- intermetallic Ba3RhAg (P2_1/m, no. 11): r2SCAN meta-GGA avg. Im ε_inter for λ from 800 to 2500 nm 19
- intermetallic SrPt2Au10 (Fmmm, no. 69): r2SCAN meta-GGA avg. Im ε_inter for λ from 800 to 2500 nm 33
- Rh5Y2B2Sb (P4/mbm, no. 127): r2SCAN meta-GGA avg. Im ε_inter for λ from 800 to 2500 nm 27
- intermetallic ScCoIn (Cmcm, no. 63): r2SCAN meta-GGA avg. Im ε_inter for λ from 800 to 2500 nm 26
- zirconium nickel carbide (Zr6NiC4) (Cmcm, no. 63): r2SCAN meta-GGA avg. Im ε_inter for λ from 800 to 2500 nm 34
- intermetallic Zr3Pt2AuAl3 (P-62m, no. 189): r2SCAN meta-GGA avg. Im ε_inter for λ from 800 to 2500 nm 33
- La2Cu2AsO2Se (P4mm): r2SCAN meta-GGA avg. Im ε_inter for λ from 800 to 2500 nm 4.6
- NiZr2GeSi (C2/m, no. 12): r2SCAN meta-GGA avg. Im ε_inter for λ from 800 to 2500 nm 26
- intermetallic CaPd2Au3 (P6/mmm, no. 191): r2SCAN meta-GGA avg. Im ε_inter for λ from 800 to 2500 nm 25
- magnesium platinum boride (Mg2Pt5B) (I4mm, no. 107): r2SCAN meta-GGA avg. Im ε_inter for λ from 800 to 2500 nm 34
- intermetallic Y2NiIrZn (Imm2, no. 44): r2SCAN meta-GGA avg. Im ε_inter for λ from 800 to 2500 nm 35
- barium palladium silicide (BaPdSi4) (C2/m, no. 12): r2SCAN meta-GGA avg. Im ε_inter for λ from 800 to 2500 nm 24
- intermetallic Cu5Au4Zn2 (P2/m, no. 10): r2SCAN meta-GGA avg. Im ε_inter for λ from 800 to 2500 nm 43
- Hf2CrCo3 (R-3m): r2SCAN meta-GGA avg. Im ε_inter for λ from 800 to 2500 nm 43
- lanthanum titanium rhodium phosphide (La2TiRh3P4) (P-4m2, no. 115): r2SCAN meta-GGA avg. Im ε_inter for λ from 800 to 2500 nm 28
- Ca2GaBiAs (P21/m): r2SCAN+rVV10 avg. Im ε_inter for λ from 800 to 2500 nm 4.9
- intermetallic Zr3Rh2PdZn3 (P-62m, no. 189): r2SCAN meta-GGA avg. Im ε_inter for λ from 800 to 2500 nm 47
- intermetallic Tb3Cu4Sn4 (Immm, no. 71): r2SCAN meta-GGA avg. Im ε_inter for λ from 800 to 2500 nm 22
- Y5Sb4S (I4/m): r2SCAN+rVV10 avg. Im ε_inter for λ from 800 to 2500 nm 3.6
- HfTiB3 (Cmcm): r2SCAN meta-GGA avg. Im ε_inter for λ from 800 to 2500 nm 24
- Cu2Zr2Si2AsP (P4mm, no. 99): r2SCAN meta-GGA avg. Im ε_inter for λ from 800 to 2500 nm 25
- Pd4La2As3P (P-4m2, no. 115): r2SCAN meta-GGA avg. Im ε_inter for λ from 800 to 2500 nm 34
- Sc2Ru2Ga (P4/mbm): r2SCAN meta-GGA avg. Im ε_inter for λ from 800 to 2500 nm 30
- strontium zinc silicide (SrZn4Si3) (P4/mmm, no. 123): r2SCAN meta-GGA avg. Im ε_inter for λ from 800 to 2500 nm 18
- yttrium tungsten germanide (YWGe3) (P6_3/mmc, no. 194): r2SCAN meta-GGA avg. Im ε_inter for λ from 800 to 2500 nm 32
- intermetallic Pd9AlSn2 (P4/mmm, no. 123): r2SCAN meta-GGA avg. Im ε_inter for λ from 800 to 2500 nm 37
- intermetallic Ag9Au2Zn (P4/mmm, no. 123): r2SCAN meta-GGA avg. Im ε_inter for λ from 800 to 2500 nm 23
- yttrium iridium gallium germanide (Y3IrGa3Ge2) (P-62m, no. 189): r2SCAN meta-GGA avg. Im ε_inter for λ from 800 to 2500 nm 11
- Ag3SeS (C2/m, no. 12): r2SCAN meta-GGA avg. Im ε_inter for λ from 800 to 2500 nm 6.7
- intermetallic V3Mo2Ru (P4/mmm, no. 123): r2SCAN meta-GGA avg. Im ε_inter for λ from 800 to 2500 nm 47
- strontium palladium zinc boride (Sr2Pd6ZnB) (R-3m, no. 166): r2SCAN meta-GGA avg. Im ε_inter for λ from 800 to 2500 nm 19
- tantalum tungsten telluride (Ta2WTe6) (C2/m, no. 12): r2SCAN+rVV10 avg. Im ε_inter for λ from 800 to 2500 nm 13